Computed values

an O vacancy near the interface of SiO2 on Si(001) (model 2), 1.4 Å into the Si from interface 1, total charge 0, reaction: Si-Si + H2S → Si-SH + H-Si / RPBE + transition-state theory with a kT/h prefactor (remark: one path at one site in one model; may include a change elsewhere in the stack; not checked against measurements) / base-10 logarithm of the zero-point-corrected forward rate in s⁻¹ at 125 °C: 1.2 / base-10 logarithm of the zero-point-corrected forward rate in s⁻¹ at 400 °C: 6.2 / log10 k_r (s⁻¹, ZPE-corrected, T = 125 °C): -5.5 / log10 k_r (s⁻¹, ZPE-corrected, T = 400 °C): 2.2
regular Al-O bond near the interface of amorphous Al2O3 on β-Ga2O3(-201), 1.1 Å into the amorphous Al2O3 from interface 2, total charge 0, reaction: Al-O + H2 → Al-H + H-O / HISS + transition-state theory with a kT/h prefactor (remark: one path at one site in one model; not checked against measurements) / base-10 logarithm of the zero-point-corrected forward rate in s⁻¹ at 125 °C: -2.0 / base-10 logarithm of the zero-point-corrected forward rate in s⁻¹ at 400 °C: 4.3
a Ge dangling bond (backed by two Si and one Ge) near the interface of SiO2 on relaxed Si0.25Ge0.75(001), 0.9 Å into the Si0.25Ge0.75 from interface 1, total charge 0, reaction: Ge-H + HF → Ge-F + H2 / HISS + transition-state theory with a kT/h prefactor (remark: one path at one site in one model; an end point may not be fully relaxed; not checked against measurements) / base-10 logarithm of the zero-point-corrected forward rate in s⁻¹ at 125 °C: -10.9 / base-10 logarithm of the zero-point-corrected forward rate in s⁻¹ at 400 °C: -0.9 / log10 k_r (s⁻¹, ZPE-corrected, T = 125 °C): 0.1 / log10 k_r (s⁻¹, ZPE-corrected, T = 400 °C): 5.5
•Si≡C3 defect near the SiO2/4H-SiC(1-100) interface, 0.2 Å into the 4H-SiC from interface 1, total charge 0, reaction: Si• + HF → Si-F + H / r2SCAN+rVV10 + transition-state theory with a kT/h prefactor (remark: one path at one site in one model; the released atom ends up bonded, not free; a higher saddle may be missing; not checked against measurements) / base-10 logarithm of the zero-point-corrected forward rate in s⁻¹ at 125 °C: 2.3 / base-10 logarithm of the zero-point-corrected forward rate in s⁻¹ at 400 °C: 6.9
regular Hf–O bond near the m-HfO2(001)/a-SiO2 interface, 0.1 Å into the monoclinic HfO2 from interface 2, total charge 0, reaction: among the atoms of Hf-O + H2, a step that breaks Si-O and H-H and forms Si-H, Si-O and O-H / r2SCAN + transition-state theory with a kT/h prefactor (remark: one path at one site in one model; a more direct path may be much lower; not checked against measurements) / base-10 logarithm of the zero-point-corrected forward rate in s⁻¹ at 125 °C: -16.5 / base-10 logarithm of the zero-point-corrected forward rate in s⁻¹ at 400 °C: -4.2 / log10 k_r (s⁻¹, ZPE-corrected, T = 125 °C): 4.2 / log10 k_r (s⁻¹, ZPE-corrected, T = 400 °C): 8.0
an O vacancy near the interface of SiO2 on the polar faces of GaN, 1.1 Å into the amorphous SiO2 from interface 2, the N face, (000-1), of GaN against SiO2, total charge 0, reaction: Si-Si + H2O → Si-OH + H-Si / HSE06 + transition-state theory with a kT/h prefactor (remark: one path at one site in one model; the bonds that change differ from those named; not checked against measurements) / base-10 logarithm of the zero-point-corrected forward rate in s⁻¹ at 125 °C: -11.9 / base-10 logarithm of the zero-point-corrected forward rate in s⁻¹ at 400 °C: -1.5 / log10 k_r (s⁻¹, ZPE-corrected, T = 125 °C): -7.8 / log10 k_r (s⁻¹, ZPE-corrected, T = 400 °C): 0.9
normal Hf–O bond near the HfO2/GaN interface on the (0001) face, 1.4 Å into the amorphous HfO2 from interface 1, the Ga face, (0001), of GaN against HfO2, total charge 0, reaction: among the atoms of Hf-O + H2, a step that breaks H-H and forms O-H, Hf-H and Hf-H / HSE06 + transition-state theory with a kT/h prefactor (remark: one path at one site in one model; a more direct path may be much lower; not checked against measurements) / base-10 logarithm of the zero-point-corrected forward rate in s⁻¹ at 125 °C: 2.2 / base-10 logarithm of the zero-point-corrected forward rate in s⁻¹ at 400 °C: 6.8 / log10 k_r (s⁻¹, ZPE-corrected, T = 125 °C): 0.9 / log10 k_r (s⁻¹, ZPE-corrected, T = 400 °C): 6.1
a Si dangling bond (backed by three Si) near the interface of HfSiO4 on Si(001), 0.5 Å into the Si from interface 2, the lower (001) face of Si against HfSiO4, total charge 0, reaction: Si-H + H2O → Si-OH + H2 / RPBE + transition-state theory with a kT/h prefactor (remark: one path at one site in one model; not checked against measurements) / base-10 logarithm of the zero-point-corrected forward rate in s⁻¹ at 125 °C: 0.4 / base-10 logarithm of the zero-point-corrected forward rate in s⁻¹ at 400 °C: 5.8 / log10 k_r (s⁻¹, ZPE-corrected, T = 125 °C): -8.1 / log10 k_r (s⁻¹, ZPE-corrected, T = 400 °C): 0.7
a Si dangling bond (backed by three O) near the interface of SiO2 on Si0.75Ge0.25(110) strained to Si, 4.3 Å into the amorphous SiO2 from interface 2, total charge 0, reaction: Si• + HCl → Si-Cl + H / LC-ωPBE + transition-state theory with a kT/h prefactor (remark: one path at one site in one model; an end point may not be fully relaxed; a higher saddle may be missing; not checked against measurements) / base-10 logarithm of the zero-point-corrected forward rate in s⁻¹ at 125 °C: -2.2 / base-10 logarithm of the zero-point-corrected forward rate in s⁻¹ at 400 °C: 4.2 / log10 k_r (s⁻¹, ZPE-corrected, T = 125 °C): -15.9 / log10 k_r (s⁻¹, ZPE-corrected, T = 400 °C): -3.9
normal Al–O bond near the Al2O3/GaN interface on the (0001) face, 1.1 Å into the amorphous Al2O3 from interface 2, the N face, (000-1), of GaN against Al2O3, total charge 0, reaction: Al-O + H2 → Al-H + H-O / RPBE + transition-state theory with a kT/h prefactor (remark: one path at one site in one model; not checked against measurements) / base-10 logarithm of the zero-point-corrected forward rate in s⁻¹ at 125 °C: -10.7 / base-10 logarithm of the zero-point-corrected forward rate in s⁻¹ at 400 °C: -0.8 / log10 k_r (s⁻¹, ZPE-corrected, T = 125 °C): 9.8 / log10 k_r (s⁻¹, ZPE-corrected, T = 400 °C): 11.3
Ge dangling-bond defect of the Ge_2O≡Ge type near the interface of Al2O3 on Ge(001), 0.9 Å into the Ge from interface 1, the upper (001) face of Ge against Al2O3, total charge 0, reaction: Ge• + HCl → Ge-Cl + H / HSE06 + transition-state theory with a kT/h prefactor (remark: one path at one site in one model; the released atom ends up bonded, not free; not checked against measurements) / base-10 logarithm of the zero-point-corrected forward rate in s⁻¹ at 125 °C: 10.9 / base-10 logarithm of the zero-point-corrected forward rate in s⁻¹ at 400 °C: 12.0 / log10 k_r (s⁻¹, ZPE-corrected, T = 125 °C): -1.7 / log10 k_r (s⁻¹, ZPE-corrected, T = 400 °C): 4.5
gallium dangling bond back-bonded to three arsenic atoms near the interface of Al2O3 with the (110) surface of In0.5Ga0.5As, 1.2 Å into the In0.5Ga0.5As from interface 1, the upper (110) face of In0.5Ga0.5As against Al2O3, total charge +1, reaction: Ga-H + H on an anion → bare Ga + H2 / HSE06 + transition-state theory with a kT/h prefactor (remark: one path at one site in one model; an end point may not be fully relaxed; not checked against measurements) / base-10 logarithm of the zero-point-corrected forward rate in s⁻¹ at 125 °C: -2.2 / base-10 logarithm of the zero-point-corrected forward rate in s⁻¹ at 400 °C: 4.2
threefold-coordinated Ge with two O and one Ge neighbours and an unpaired dangling bond, near the GeO2/Ge(001) interface (model 2), 1.1 Å into the amorphous GeO2 from interface 1, total charge 0, reaction: Ge• + NH3 → Ge-NH2 + H / HSE06 + transition-state theory with a kT/h prefactor (remark: one path at one site in one model; the bonds that change differ from those named; the released atom ends up bonded, not free; a carrier stays in the bands, so the reacting atoms have another charge; not checked against measurements) / base-10 logarithm of the zero-point-corrected forward rate in s⁻¹ at 125 °C: -4.5 / base-10 logarithm of the zero-point-corrected forward rate in s⁻¹ at 400 °C: 2.8 / log10 k_r (s⁻¹, ZPE-corrected, T = 125 °C): 1.2 / log10 k_r (s⁻¹, ZPE-corrected, T = 400 °C): 6.2
Ge-centred dangling bond with Si₂Ge back-bonds near the SiO2/Si0.5Ge0.5(001) interface with Si0.5Ge0.5 at its own relaxed lattice constant, 0.5 Å into the Si0.5Ge0.5 from interface 2, total charge 0, reaction: Ge• + HF → Ge-F + H / LC-ωPBE + transition-state theory with a kT/h prefactor (remark: one path at one site in one model; the released atom ends up bonded, not free; not checked against measurements) / base-10 logarithm of the zero-point-corrected forward rate in s⁻¹ at 125 °C: -1.3 / base-10 logarithm of the zero-point-corrected forward rate in s⁻¹ at 400 °C: 4.7 / log10 k_r (s⁻¹, ZPE-corrected, T = 125 °C): -2.7 / log10 k_r (s⁻¹, ZPE-corrected, T = 400 °C): 3.9
regular oxygen atom near the interface of Si4O5N2 on silicon(001), 0.2 Å into the Si from interface 1, total charge +1, reaction: H in a bond of the channel → H on the interface's O / HISS + transition-state theory with a kT/h prefactor (remark: one path at one site in one model; an end point may not be fully relaxed; more than one step, with one saddle converged; the reactants have a lower arrangement; not checked against measurements) / base-10 logarithm of the zero-point-corrected forward rate in s⁻¹ at 125 °C: 1.3 / base-10 logarithm of the zero-point-corrected forward rate in s⁻¹ at 400 °C: 6.3
near-interface Si dangling bond backed by three Si, Al2O3 on Si(001), 0.5 Å into the Si from interface 2, the lower (001) face of Si against Al2O3, total charge 0, reaction: Si-H + H2O → Si-OH + H2 / HSE06 + transition-state theory with a kT/h prefactor (remark: one path at one site in one model; the reactants have a lower arrangement; not checked against measurements) / base-10 logarithm of the zero-point-corrected forward rate in s⁻¹ at 125 °C: -8.7 / base-10 logarithm of the zero-point-corrected forward rate in s⁻¹ at 400 °C: 0.4